Calculated properties

MoCo8 in I4/mmm, (001) surface, 7.0 Å film by PBEsol (remark: doubtful) -> WF 4.7 eV
Ti4CuAl3 in R3m, (11-20) surface, 4.3 Å film by r2SCAN -> WF 3.8 eV
ordered In₀.₇₅Ga₀.₂₅Te₀.₁₂₅Se₀.₈₇₅, Si-for-In substitution (Si(In)) (site 3 of 6) in a sheet, 1 in 12 by r2SCAN (remark: doubtful) -> WF 3.8 eV
Rb2CrCl4 in I4/mmm, (100) surface, 12.4 Å film by PBEsol (remark: doubtful) -> WF 3.5 eV